Relaxed structures from a DFT study of the reaction Sb(CH3)3(g) → Sb(CH3)2* + CH3* (dissociative adsorption; Sb(CH3)2 goes to the As atom and CH3 to the Al atom) at two bonded surface atoms (bare Al and bare As) on clean AlAs(110)

They can include metastable forms, forms that only their symmetry keeps from distorting, and reference structures, such as a clean host or a free molecule. Many lattices were held, and may come from another functional. Learned potentials proposed many of the starting structures, and made any amorphous part.

A slab (30 Al, 30 As, 3 C, 21 H and 1 Sb atoms), relaxed in r2SCAN+rVV10 with the first 24 atoms held:
85
Lattice="12.0183 0 0 0 11.331 0 0 0 27.5" pbc="T T F"
H 0 0.912 6
H 4.006 0.912 6
H 8.012 0.912 6
H 2.003 3.366 6.041
H 6.009 3.366 6.041
H 10.015 3.366 6.041
H 0 6.578 6
H 4.006 6.578 6
H 8.012 6.578 6
H 2.003 9.031 6.041
H 6.009 9.031 6.041
H 10.015 9.031 6.041
Al 0 0 7.29
Al 4.006 0 7.29
Al 8.012 0 7.29
As 2.003 4.249 7.29
As 6.009 4.249 7.29
As 10.015 4.249 7.29
Al 0 5.665 7.29
Al 4.006 5.665 7.29
Al 8.012 5.665 7.29
As 2.003 9.915 7.29
As 6.009 9.915 7.29
As 10.015 9.915 7.29
As 0 1.344 9.315
As 4.007 1.346 9.314
As 8.013 1.345 9.315
Al 2.004 2.759 9.262
Al 6.01 2.759 9.263
Al 10.016 2.758 9.264
As 0.001 7.011 9.316
As 4.007 7.009 9.316
As 8.013 7.011 9.316
Al 2.005 8.423 9.262
Al 6.009 8.423 9.262
Al 10.016 8.423 9.263
As 2.004 4.154 11.29
As 6.011 4.155 11.29
As 10.016 4.154 11.296
Al 0.001 5.582 11.286
Al 4.007 5.581 11.288
Al 8.013 5.583 11.286
As 2.005 9.817 11.292
As 6.011 9.817 11.293
As 10.016 9.814 11.295
Al 0 11.243 11.281
Al 4.008 11.247 11.282
Al 8.015 11.244 11.282
As 0.003 1.355 13.277
As 4.011 1.36 13.28
As 8.014 1.355 13.28
As 0.003 7.021 13.292
As 4.008 7.009 13.286
As 8.013 7.02 13.293
Al 2.005 2.777 13.359
Al 6.015 2.783 13.363
Al 10.018 2.774 13.365
Al 2.011 8.439 13.363
Al 6.005 8.44 13.366
Al 10.017 8.441 13.37
Al 0.003 5.159 14.827
Al 8.015 5.159 14.831
Al 4.009 10.84 14.822
Al 8.017 10.839 14.825
Al 12.014 10.839 14.822
Al 4.013 5.238 14.938
As 2.003 3.992 15.486
As 6.017 3.992 15.496
As 10.019 3.997 15.503
As 2.002 9.68 15.491
As 6.013 9.676 15.495
As 10.017 9.672 15.504
H 3.162 6.734 16.526
H 4.967 6.648 16.761
C 3.991 6.749 17.25
H 3.961 7.749 17.692
H 0.979 5.532 18.412
Sb 3.667 5.217 18.772
H 1.644 7.021 19.143
C 1.66 5.93 19.167
H 1.337 5.58 20.149
H 5.653 6.511 20.139
C 4.581 6.427 20.323
H 4.132 7.422 20.327
H 4.427 5.953 21.293

A slab (30 Al, 30 As, 3 C, 21 H and 1 Sb atoms), relaxed in r2SCAN+rVV10 with the first 24 atoms held:
85
Lattice="12.0183 0 0 0 11.331 0 0 0 27.5" pbc="T T F"
H 0 0.912 6
H 4.006 0.912 6
H 8.012 0.912 6
H 2.003 3.366 6.041
H 6.009 3.366 6.041
H 10.015 3.366 6.041
H 0 6.578 6
H 4.006 6.578 6
H 8.012 6.578 6
H 2.003 9.031 6.041
H 6.009 9.031 6.041
H 10.015 9.031 6.041
Al 0 0 7.29
Al 4.006 0 7.29
Al 8.012 0 7.29
As 2.003 4.249 7.29
As 6.009 4.249 7.29
As 10.015 4.249 7.29
Al 0 5.665 7.29
Al 4.006 5.665 7.29
Al 8.012 5.665 7.29
As 2.003 9.915 7.29
As 6.009 9.915 7.29
As 10.015 9.915 7.29
Al 2.003 2.749 9.24
As 4.007 1.339 9.309
As 8.014 1.339 9.32
As 12.012 1.342 9.322
Al 6.01 2.758 9.263
Al 10.009 2.762 9.27
As 4.009 7.011 9.32
As 8.014 7.009 9.32
As 12.012 7.017 9.315
Al 2.006 8.42 9.264
Al 6.012 8.422 9.265
Al 10.011 8.427 9.265
As 1.999 4.211 11.214
As 6.007 4.169 11.279
As 9.996 4.169 11.304
Al 4.026 5.614 11.32
Al 7.992 5.611 11.317
Al 11.994 5.594 11.288
As 2.002 9.795 11.304
As 6.026 9.803 11.302
As 10.02 9.792 11.315
Al 0.001 11.225 11.284
Al 4.017 11.208 11.254
Al 8.02 11.237 11.29
As 4.025 1.349 13.189
Al 2.041 2.742 13.152
As 0.006 1.358 13.278
As 7.994 1.368 13.269
Al 5.994 2.813 13.348
Al 10.008 2.758 13.347
As 0.02 6.984 13.335
As 4.021 6.987 13.342
As 7.968 7.028 13.354
Al 2.048 8.431 13.396
Al 10 8.411 13.401
Al 5.947 8.504 13.431
Al 11.971 10.807 14.802
Al 7.95 10.876 14.847
Al 7.985 5.136 14.875
Al 11.91 5.124 14.877
Al 3.88 11.114 15.036
As 2.135 4.146 15.195
Al 4.212 5.616 15.389
As 9.977 3.921 15.541
As 6.017 3.953 15.498
As 1.953 9.69 15.49
As 9.96 9.69 15.501
As 5.912 9.812 15.542
H 12.002 1.588 16.684
Sb 2.683 2.034 16.703
H 3.178 7.322 17.02
C 4.016 6.619 17.06
H 4.917 7.207 17.269
C 0.728 1.55 17.483
H 0.76 0.552 17.923
H 3.858 5.944 17.908
H 0.458 2.291 18.237
H 4.419 3.394 18.286
C 3.437 2.969 18.491
H 2.741 3.742 18.815
H 3.519 2.193 19.254

A slab (30 Al, 30 As, 3 C, 21 H and 1 Sb atoms), relaxed in r2SCAN+rVV10 with the first 24 atoms held:
85
Lattice="12.0183 0 0 0 11.331 0 0 0 27.5" pbc="T T F"
H 0 0.912 6
H 4.006 0.912 6
H 8.012 0.912 6
H 2.003 3.366 6.041
H 6.009 3.366 6.041
H 10.015 3.366 6.041
H 0 6.578 6
H 4.006 6.578 6
H 8.012 6.578 6
H 2.003 9.031 6.041
H 6.009 9.031 6.041
H 10.015 9.031 6.041
Al 0 0 7.29
Al 4.006 0 7.29
Al 8.012 0 7.29
As 2.003 4.249 7.29
As 6.009 4.249 7.29
As 10.015 4.249 7.29
Al 0 5.665 7.29
Al 4.006 5.665 7.29
Al 8.012 5.665 7.29
As 2.003 9.915 7.29
As 6.009 9.915 7.29
As 10.015 9.915 7.29
As 4.006 1.349 9.312
As 8.012 1.346 9.315
As 12.015 1.346 9.313
Al 2.001 2.76 9.263
Al 6.01 2.762 9.267
Al 10.014 2.762 9.266
As -0.001 7.012 9.317
As 4.006 7.005 9.318
As 8.012 7.01 9.317
Al 2.006 8.421 9.262
Al 6.007 8.421 9.26
Al 10.013 8.423 9.263
As 2.001 4.157 11.288
As 6.01 4.157 11.297
As 10.016 4.157 11.298
Al 0.001 5.586 11.291
Al 4.006 5.581 11.296
Al 8.012 5.585 11.291
As 2.002 9.823 11.289
As 6.008 9.82 11.287
As 10.009 9.814 11.297
Al 4.008 11.25 11.279
Al 8.009 11.249 11.285
Al 12.011 11.241 11.277
As 0.001 1.352 13.271
As 4.012 1.37 13.273
As 8.003 1.366 13.282
As 0.005 7.02 13.304
As 4.004 7.006 13.285
As 8.008 7.02 13.3
Al 2.003 2.781 13.354
Al 6.005 2.808 13.386
Al 10.015 2.773 13.366
Al 2.019 8.436 13.351
Al 5.995 8.434 13.351
Al 10.016 8.435 13.37
Al 12.017 5.145 14.833
Al 7.995 5.16 14.846
Al 8.023 10.846 14.82
Al 12.014 10.844 14.823
Al 4.018 10.855 14.811
Al 3.986 5.37 15.09
As 1.993 3.978 15.472
As 5.993 4.02 15.512
As 10.006 3.998 15.501
As 2.015 9.688 15.482
As 6.016 9.681 15.478
As 10.019 9.674 15.504
Sb 3.624 6.566 17.554
H 1.055 7.419 17.555
H 1.126 5.726 18.134
H 3.985 9.183 18.097
C 1.585 6.713 18.195
H 5.503 8.317 18.425
C 4.421 8.29 18.543
H 3.83 4.122 18.683
H 5.367 4.986 18.897
C 4.282 5.077 18.95
H 1.576 7.069 19.226
H 4.149 8.214 19.597
H 3.976 5.371 19.955

A slab (30 Al, 30 As, 3 C, 21 H and 1 Sb atoms), relaxed in r2SCAN+rVV10 with the first 24 atoms held:
85
Lattice="12.0183 0 0 0 11.331 0 0 0 27.5" pbc="T T F"
H 0 0.912 6
H 4.006 0.912 6
H 8.012 0.912 6
H 2.003 3.366 6.041
H 6.009 3.366 6.041
H 10.015 3.366 6.041
H 0 6.578 6
H 4.006 6.578 6
H 8.012 6.578 6
H 2.003 9.031 6.041
H 6.009 9.031 6.041
H 10.015 9.031 6.041
Al 0 0 7.29
Al 4.006 0 7.29
Al 8.012 0 7.29
As 2.003 4.249 7.29
As 6.009 4.249 7.29
As 10.015 4.249 7.29
Al 0 5.665 7.29
Al 4.006 5.665 7.29
Al 8.012 5.665 7.29
As 2.003 9.915 7.29
As 6.009 9.915 7.29
As 10.015 9.915 7.29
As -0.001 1.347 9.315
As 4.006 1.348 9.313
As 8.014 1.346 9.313
Al 2.002 2.763 9.268
Al 6.011 2.76 9.262
Al 10.015 2.762 9.266
As 0 7.009 9.316
As 4.006 7.005 9.318
As 8.013 7.012 9.317
Al 2.006 8.421 9.261
Al 6.006 8.422 9.261
Al 10.017 8.423 9.263
As 2.001 4.158 11.299
As 6.01 4.158 11.285
As 10.014 4.156 11.298
Al -0.001 5.586 11.292
Al 4.005 5.581 11.296
Al 8.011 5.586 11.291
As 2.002 9.818 11.289
As 6.009 9.824 11.287
As 10.02 9.813 11.296
Al 0.002 11.249 11.285
Al 4.002 11.25 11.28
Al 8.019 11.241 11.277
As 0.011 1.365 13.283
As 3.998 1.372 13.272
As 8.012 1.352 13.27
Al 6.01 2.779 13.348
As 0.003 7.02 13.301
As 4.007 7.006 13.285
As 8.006 7.02 13.304
Al 5.992 8.437 13.348
Al 2.007 2.811 13.39
Al 10.018 2.773 13.366
Al 2.016 8.433 13.354
Al 10.014 8.435 13.369
Al 8.013 5.142 14.83
Al 8.015 10.845 14.823
Al 12.007 10.846 14.822
Al 3.99 10.857 14.81
Al 0.017 5.164 14.851
Al 4.027 5.37 15.09
As 2.018 4.022 15.517
As 6.018 3.974 15.465
As 10.025 3.997 15.5
As 1.996 9.68 15.483
As 5.994 9.692 15.478
As 10.01 9.673 15.504
H 7.008 7.437 17.443
Sb 4.446 6.564 17.547
H 6.968 5.749 18.045
C 6.507 6.735 18.11
H 4.058 9.171 18.124
H 2.562 8.276 18.476
H 4.353 4.107 18.65
C 3.647 8.267 18.573
H 2.794 4.915 18.925
C 3.876 5.042 18.947
H 6.556 7.103 19.137
H 3.941 8.189 19.621
H 4.204 5.332 19.946
